1. Mg2ScCu (space group P4mm), Cu(Sc)⁰ center, supercell size: 32 atoms, reference: pure elements: OFR2 (remark: doubtful: it includes the strain energy of another functional's geometry) defect formation energy 1.1 eV
2. Sr4ZnHg3O8 (space group R-3m): LDA average electron effective mass 0.52 m₀
3. Ru3CuAl4 (space group Pmmm), Pb(Al) center (next to 6 Al and 8 Ru), site fraction 1/16: HSE06 ΔE_sub 3.3 eV
4. Ag2AsSe3(010) slab (space group Imm2), 12.0 Å thick layer: HSE06 computed energy band gap 0.0 eV
5. ordered In0.5Al0.5Se(001) slab (space group C2/c), 7.4 Å thick layer: HSE06 computed energy band gap 2.0 eV
6. ZrS2, substitutional vanadium impurity at the zirconium site in a sheet, x_V = 6.25%: r2SCAN (remark: doubtful: the run may have ended in a false, metastable or unconverged electronic or spin state) E_vac − E_F 6.4 eV
7. AuSnBi (space group F-43m): vdW-DF3-opt2 (remark: doubtful) electronic DOS in a window of about ±0.2 eV centered on the Fermi energy 0.402 states/eV per atom
8. TiNbW2N4 (space group Amm2), v(W)⁰ center (site 1 of 2), supercell size: 24 atoms, reference: pure elements: PBEsol defect formation energy 1.7 eV
9. Ca2HfThBr12 (space group Pmm2), neutral Br vacancy (site 1 of 8), 32-atom cell, from the pure elements: rVV10 defect formation energy 2.6 eV
10. Sc3Pt2In (space group P4/mmm), (101) surface, 12.6 Å film: r2SCAN+SOC (remark: doubtful: it includes the strain energy of another functional's geometry) surface energy per unit area 1.5 J/m^2
11. AlBAs2(100) slab (space group P-4m2), 5.5 Å thick layer: r2SCAN+D3(BJ)-ATM surface energy per unit area 1.1 J/m^2
12. WCoNi2Si5 (space group P3m1), (11-20) surface, 5.6 Å film: r2SCAN surface energy per unit area 1.9 J/m^2
13. AgInP2Se6 (space group P-31c), sheet, 1 layer: mBEEF direction-averaged hole mass m_h (harmonic mean) 0.672 m₀
14. SrCaRhGa(11-20) slab (space group R3m), 4.3 Å thick layer: HSE06 E_vac − E_F 2.6 eV
15. NiCuZnAl (space group P4mm), Pb(Al) center, site fraction 1/8: LDA (remark: doubtful: it includes the strain energy of another functional's geometry) ΔE_sub 2.7 eV
16. ZrTaNb4N6 (space group P3m1): r2SCAN electronic DOS in a window of about ±0.4 eV centered on the Fermi energy 0.236 states/eV per atom
17. CsPH (space group P1), v(H)⁰ center (3-fold site), supercell size: 36 atoms, reference: pure elements: HSE06 defect formation energy 0.7 eV
18. Zr3Ir2RhGa3(10-10) slab (space group P-62m), 12.4 Å thick layer: PBEsol E_vac − E_F 4.2 eV
19. PbZnTe2 (space group P3m1), 2D slab, 1 monolayer: PBEsol (remark: doubtful) ionization energy 5.5 eV
20. Cr2ZnC (space group P63/mmc), v(C)⁰ center, supercell size: 32 atoms, reference: pure elements: MACE-MPA-0 (machine-learned potential) defect formation energy 1.1 eV
21. Sr2MoWO6 (space group C2/m): LDA (remark: doubtful: it includes the strain energy of another functional's geometry) ΔE_mix vs. Imma SrMoO3 and Imma SrWO3 -13.87 meV per atom
22. NbPtSi (space group Pnma), Co(Pt) center, x_Co = 12.5%: PBEsol electronic DOS in a window of about ±0.4 eV centered on the Fermi energy 0.574 states/eV per atom
23. SrAs2O6(10-11) slab (space group P63/mcm), 3.9 Å thick layer: PBEsol surface energy per unit area 0.7 J/m^2
24. AgTlGeF6 (space group P312), O(F) center, x_O = 5.56%: PBEsol total magnetization of the cell 1 μ_B, highest spin moment of any atom 0.378 μ_B